the decomposition of surface-bound CHCCCHCHO to surface-bound CHCCCHCO and hydrogen adatom on Ir(100) was studied in harmonic transition-state theory on r²SCAN+rVV10//rev-vdW-DF2 (remark: the same calculation in rev-vdW-DF2 missed its lab check on barriers), where its log10 kf(200 °C) in s⁻¹ equals 7.1, its log10 kf(300 °C) in s⁻¹ equals 8.3, its log10 kf(400 °C) in s⁻¹ equals 9.1 and its log₁₀(k_−1/s⁻¹), reverse step, per site with θ = 1 for each reacting adsorbate, T = 300 °C equals 3.3.
Within harmonic transition-state theory on RPBE//rev-vdW-DF2, the reaction Ti(N(CH3)2)2Cl2* → Ti(CH3NCH2)(N(CH3)2)Cl2* + H* on Al-terminated Al3Ti(110) precovered with 8.6 Cl per nm² (A = 1.4 nm²) (remark: the surface itself rearranges; may include a further rebuilding of the surface; the layer is metastable; may be too fast, as any rise to the separated fragments isn't counted; the reactant is unbound in this method, so this means little) is found to have a log10 kf(200 °C) in s⁻¹ of -4.1, a log10 kf(300 °C) in s⁻¹ of -1.3 and a log10 kf(400 °C) in s⁻¹ of 0.7.